DFT results

Ge2 Mo1 Ti1 [P-6m2, #187], (0001) in-plane biaxial strain of +2.4% by DFT-PBE => density of states within about 0.2 eV of the Fermi energy 0.694 states/eV per atom, average electron speed at the Fermi level 3.479 10⁵ m/s, strain energy per atom 7.639 meV atom⁻¹, avg. in-plane stress (+ = tension) 2.751 GPa